Calculated properties

* a-InGaZnO (In:Ga:Zn = 5:1:6), O atom (bonded to 2 In and 2 Zn; 2.75 Å from the defect) at interstitial H (charge -1; as H on metal; nearest metals In at 1.9 Å, In at 1.9 Å, In at 2.8 Å, Zn at 3.0 Å and Zn at 3.2 Å): r2SCAN meta-GGA (remark: such values missed their lab check; a learned potential made the glass; usually not the lowest form at this charge; the sign means little, as η is near 1) quadrupole coupling C_Q of ¹⁷O 0.84 MHz, field-gradient asymmetry η 0.96
* F/Cu(111) with 6.1 F atoms nm⁻² adsorbed on the originally clean surface, periodic surface cell, 0.66 nm² in area: r2SCAN+rVV10 mean Bader charge before the modification (surface Cu bonded to 1 F of the added atoms) -0.03 e, mean Bader charge after the modification (surface Cu bonded to 1 F of the added atoms) 0.21 e, mean length of the intact back bonds to Cu before the modification (surface Cu bonded to 1 F of the added atoms) 2.513 Å, mean length of the intact back bonds to Cu after the modification (surface Cu bonded to 1 F of the added atoms) 2.508 Å